Within r2SCAN, As2Nb3Se5 in P42/mnm, No. 136 is found to have a formation enthalpy of -0.78 eV/atom.
Within r²SCAN+rVV10, AsLiOs in P4/nmm, No. 129 is found to have a formation enthalpy of -0.28 eV/atom.
Be3Pd4 in I4/mmm, No. 139 was studied in r2SCAN, where its formation enthalpy equals -0.57 eV/atom.
Within r²SCAN+D4, RhOCl in Pmmn is found to have a formation enthalpy of -0.84 eV/atom.
Within r2SCAN, ordered Zr0.5Ti0.5H in Pmmm, No. 47 is found to have a formation enthalpy of -0.42 eV/atom.
Sc2InZrN2 in P63/mmc was studied in r2SCAN, where its formation enthalpy equals -1.60 eV/atom.
Hg5LiMg in P4/mmm, No. 123 was studied in PBEsol, where its formation enthalpy equals -0.19 eV/atom.
Be7LiOs2Si2 in P3m1, No. 156 was studied in r2SCAN, where its formation enthalpy equals -0.30 eV/atom.